Computed values

* orthorhombic Sb2Se3, Te(Sb) center, site 4c at 0.03 0.25 0.17: DFT-HSE06 transition level above valence band (+1/-1) 0.88 eV, transition level below conduction band (+1/-1) 0.57 eV
* dmitryivanovite (CaAl2O4), Cl(O) center, site 4e at 0.49 0.66 0.56, in the growth that favours it most: r²SCAN with HSE06 band edges formation energy with Fermi level in mid gap 1.67 eV